Calculated properties

According to GGA-PBEsol, Cd2YBiO4Br2 [Pm] has a mass per unit volume of 5.894 g/cm^3, an average nearest-neighbor distance of 2.274 angstrom, a lattice parameter a of 6.579 angstrom, a b of 4.180 angstrom, a lattice constant c of 7.651 angstrom and a cell angle beta (conventional cell) of 91.80 deg.